| crystal | case | theory | remark | result |
|---|---|---|---|---|
| amorphous InGaZnO4 (cooled at 270 K/ps) | O atom (bonded to 2 In and 2 Ga; 3.42 Å from the defect) at an O vacancy (charge +2; the missing O was bonded to 1 In, 1 Ga and 2 Zn; nearest metals In at 2.4 Å, Zn at 2.4 Å, Ga at 2.6 Å, Zn at 3.0 Å and Zn at 3.2 Å) | LAK on r2SCAN geometries | such values missed their lab check; a learned potential made the glass; the sign means little, as η is near 1 | quadrupole coupling C_Q of ¹⁷O 3.50 MHz |
| amorphous In-Ga-Zn oxide (In:Ga:Zn = 10:1:1) | O atom (bonded to 4 In; 3.96 Å from the defect) at an O vacancy holding one H (charge -1; as H on metal; the missing O was bonded to 3 In; nearest metals In at 2.1 Å, In at 2.1 Å, In at 3.1 Å, In at 3.6 Å and Ga at 3.7 Å) | r2SCAN meta-GGA | such values missed their lab check; a learned potential made the glass; it may ionize in a larger cell; metals trap two of the electrons, and in HSE06 such forms are almost never as stable as charge +1; includes a lasting rearrangement of the glass | quadrupole coupling C_Q of ¹⁷O 1.61 MHz; field-gradient asymmetry η 0.52 |
| amorphous multicomponent oxide with In, Ga and Zn cations in a mole ratio of 2:1:1 | O atom (bonded to 1 In and 2 Ga at 1.83 to 2.27 Å), defect-free, quenched sample 5 | r2SCAN with semicore states | such values missed their lab check; a learned potential made the glass | quadrupole coupling C_Q of ¹⁷O 4.14 MHz |